Calculated properties

DFT-HSE06 predicts that an Y<sub>Ca</sub> center (site 1 of 2) in Ca<sub>2</sub>InGaN<sub>2</sub> (space group P4mm) (1-in-8 replacement) (remark: doubtful) has a DOS within ~0.4 eV of E<sub>F</sub> of 0.082 states/eV per atom.
DFT-HSE06 gives a neutral Zr-on-Ni antisite in Zr3PtNi2Zn3 (space group P31m) (27-atom cell) a DOS within ~0.4 eV of E<sub>F</sub> of 0.518 states/eV per atom.
DFT-HSE06 gives a (010) slab of Cs<sub>2</sub>WO<sub>2</sub>F<sub>4</sub> (space group C2/m) (12.3 Å thick film) a mean nearest-neighbour (NN) spacing of 2.122 Å, a film thickness (nucleus to nucleus) of 11.91 Å and a minimum distance between any two atoms of 1.796 Å.
DFT-r2SCAN predicts that a Ta<sub>Al</sub> center in MnAl (space group Pm-3m) (1-in-16 replacement) has a DOS within ~0.4 eV of E<sub>F</sub> of 0.531 states/eV per atom, a spin polarization near the Fermi level of -31.43 % and a maximum spin magnetic moment on a single atom of 3.392 μ_B.
DFT-r2SCAN gives LaYNb<sub>2</sub>O<sub>8</sub> (space group I-4) (remark: doubtful) a hole conductivity effective mass (directional harmonic mean) of 1.957 m_e.
DFT-PBEsol gives a Sn<sub>Ge</sub> center in ScGe (space group C2/c) (1-in-14 replacement) a substitution energy E<sub>sub</sub> of 0.70 eV.
DFT-PBEsol gives Nb<sub>2</sub>Ni<sub>3</sub>Al (space group P6<sub>3</sub>/mmc) a V/N of 13.1 Å3/atom.
DFT-r2SCAN predicts that FeAl<sub>5</sub>Cd (space group Ama2) has a DOS within ~0.4 eV of E<sub>F</sub> of 0.317 states/eV per atom and an energy of mixing ΔE<sub>mix</sub> (reference states: FeAl<sub>6</sub> and FeCd<sub>6</sub>, both in space group Cmcm) of 83.99 meV atom⁻¹.